Calculated properties

Crystal; Symmetry; System; Functional; Diffusion energy barrier [eV]
tetragonal Cu₂InGaTe₄; No. 121; Cu vacancy hopping, ion charge: 1, path: the easiest; HSE06 on a learned potential's paths; 1.04